Computed values

MACE-MPA-0+D3(BJ) (machine-learned potential) run on Mg3N8Si4Zn (P1, no. 1), neutral V(N) center (site 2 of 8), pure-element reservoirs, 32-atom supercell finished: defect formation energy = 4.7 eV
MACE-MPA-0 (machine-learned potential) run on Nb3P4Ta (P1, no. 1), neutral V(P) center (site 1 of 4), pure-element reservoirs, 24-atom supercell finished: defect formation energy = 3.4 eV
SevenNet-l3i5 (machine-learned potential) run on TaNbO5 (P21/m), neutral O vacancy (site 4 of 4), 28-atom cell, from the pure elements finished: defect formation energy = 5.1 eV
GGA-PBE run on Ge3Si2C3 (P3m1), neutral O interstitial, 32-atom cell, from the pure elements finished: defect formation energy = -1.5 eV
GGA-PBE run on CuAu-ordered AsGa2P, neutral P(i) center, pure-element reservoirs, 32-atom supercell (remark: doubtful: it includes the strain energy of another functional's geometry) finished: defect formation energy = 3.9 eV
PBE+D3 run on In2Ga2SSe3 (P3m1), neutral S-on-Se antisite (site 1 of 3), under -0.5% of biaxial strain in the (0001) plane, 32-atom cell, from the pure elements (remark: doubtful: it includes the strain energy of another functional's geometry) finished: defect formation energy = -0.3 eV
GGA-PBE run on GeSi6Sn (P-42m, no. 111), neutral V(Ge) center, pure-element reservoirs, 32-atom supercell finished: defect formation energy = 2.6 eV
GGA-PBE run on Nb2S2SeTe (P3m1, no. 156), neutral V(S) center (site 1 of 2), pure-element reservoirs, 24-atom supercell (remark: doubtful: it includes the strain energy of another functional's geometry) finished: defect formation energy = 2.6 eV